MS-B86bl predicts that Hf2GaBi3 (P-4m2, #115) (biaxially strained by -4.5% in the (001) plane) has a theoretical electronic band gap of 0.00 eV.
PBEsol0 predicts that InBNP (P3m1, #156) (external pressure of 10 GPa) has a theoretical electronic band gap of 1.57 eV.